First-principles data

When a full inhibitor layer of bis(dimethylamino)dimethylsilane (bound by SiMe2(NMe2)2 + H* → SiC4H12N* + C2H7N) on OH/NH-covered β-Si3N4(0001), with 6.0 OH nm⁻² and 6.0 NH nm⁻² (surface cell area 1.50 nm², 2.0 molecules nm⁻²) is calculated with r²SCAN+rVV10 (remark: this method missed its lab check on layers' densities and losses; the slab has a lower form), the mean ΔE_rxn per molecule is -1.16 eV and the ΔE_rxn for re-adsorbing the most weakly bound molecule is -1.31 eV. We ran rev-vdW-DF2//r²SCAN+rVV10 on a full inhibitor layer of hexafluoroacetylacetone (enol) (bound by Hhfac + OH* → C5HO2F6* + H2O) on amorphous Al2O3 surface with an OH density of 7.2 nm⁻² (surface cell area 1.11 nm², 2.7 molecules nm⁻²) (remark: r2SCAN+rVV10 missed its lab check on layers' densities and losses; one patch of a glass that a learned potential made; the slab has a lower form) and found that its mean ΔE_rxn per molecule is -0.43 eV and its ΔE_rxn for re-adsorbing the most weakly bound molecule is 0.33 eV.